We ran rev-vdW-DF2 on OH on O-precovered Ir(111) (quarter monolayer, fcc hollows, 2×2 periodicity) (associative (non-dissociative) adsorption at 0.98 nm⁻²) and found that its closest bonding distance of adsorbate O to surface Ir is 1.96 Å.

When an O vacancy (charge +1; the missing O was bonded to 2 Ga and 1 Zn; nearest metals Ga at 1.8 Å, Ga at 1.8 Å, Zn at 2.1 Å, Ga at 2.9 Å and Zn at 3.5 Å) in amorphous 1:3:2 indium-gallium-zinc oxide is calculated with HSE06 (remark: not checked against measurements; a learned potential made the glass), the relative energy referenced to the average of the two adjacent charge states (if positive, not stable at any Fermi level) is 0.89 eV.

When the gas-phase reaction HfCpCl3 + cyclo[OSiH2OSiH2OSiH2OSiH2] → Hf(OSiH2OSiH2OSiH2OSiH2(cyclo[CHCHCHCHCH]))Cl3 (second reactant: a molecular model of a siloxane ring of four Si; surface modeled: silica) is calculated with transition-state theory with Eckart tunneling on r²SCAN-D4//ωB97X-D3(BJ) (remark: not checked against measurements; another of the model's groups binds in the highest saddle, which may lie too low), the common logarithm of the high-pressure limiting rate coefficient in cm³ molecule⁻¹ s⁻¹ at 100 °C is -41.5, the common logarithm of the high-pressure limiting rate coefficient in cm³ molecule⁻¹ s⁻¹ at 200 °C is -36.4, the common logarithm of the high-pressure limiting rate coefficient in cm³ molecule⁻¹ s⁻¹ at 300 °C is -33.0 and the common logarithm of the high-pressure limiting rate coefficient in cm³ molecule⁻¹ s⁻¹ at 400 °C is -30.5.

We ran ωB97M-V//ωB97X-D3(BJ) on the reactant complex of the gas-phase reaction Hf(N(CH3)2)4 + cyclo[NHSiH2NHSiH2] → Hf(cyclo[NSiH2NHSiH2])(N(CH3)2)3 + HN(CH3)2 (singlet; second reactant: a molecular model of a silazane ring of two Si; surface modeled: silicon nitride) (remark: not checked against measurements; a structure keeps a stray imaginary mode) and found that its ΔH_298 with respect to the isolated reactants is -80.3 kJ/mol.

We ran ωB97M-V/SMD//B3LYP-D4 with no outer waters and a literature proton hydration energy on the aqueous half-reaction [MoO2F(OH)(H2O)2] + e⁻ ⇌ [MoOF(OH)3]⁻ + H2O (remark: this method missed its lab check; the method's mean absolute error on like measurements is 0.49 V) and found that its standard reduction potential vs. SHE is 0.25 V.

We ran PBEsol on r²SCAN+rVV10 geometries on an Al_Hf–V_O pair at the 180° domain wall lying in the (100) plane of the polar o-phase (Pca2₁) of Hf0.5Zr0.5O2 (with the tetragonal pattern reversed and the polar layers in register, cations ordered in planes that alternate along c, charge +1, defect at (0, 0, 0) and (-0.25, -0.25, -0.25) of the non-polar parent's cell, 3-fold O site, one defect per 51 Å² of wall, wall moving with oxygen crossing the cation plane) (remark: not checked against measurements) and found that its total barrier to moving the same area of domain wall with no defect present is 0.116 eV.

When the reaction O-H* + Si(NCO)4 → O-Si(NCO)3* + HNCO on amorphous SiO2 with 4.1 OH per nm² (1.45 nm² cell, gas at 10 Pa) is calculated with transition-state theory on rev-vdW-DF2//r²SCAN+rVV10 (remark: this method missed its lab check on sticking probabilities; one patch of a glass that a learned potential made; the adsorbed and transition states count from slightly different forms of the surface; the slab has a lower form), the log₁₀ of the net reaction rate per surface site (s⁻¹) at 150 °C, side reactions ignored is -6.7, the log₁₀ of the net reaction rate per surface site (s⁻¹) at 250 °C, side reactions ignored is -6.2, the log₁₀ of the net reaction rate per surface site (s⁻¹) at 350 °C, side reactions ignored is -5.8 and the log₁₀ of the net reaction rate per surface site (s⁻¹) at 450 °C, side reactions ignored is -5.5.

We ran r²SCAN+rVV10 on rescaled rev-vdW-DF2 geometries on substitutional Al at a site 2.2 Å below the Nb(110) surface (remark: the same calculation in rev-vdW-DF2 missed its lab check on pure metals) and found that its formation energy of substitutional Al on the Nb site (referenced to the elemental solids) is -0.58 eV and its segregation energy relative to the equivalent site 4.6 Å below the surface (negative if this site is favored) is 0.24 eV.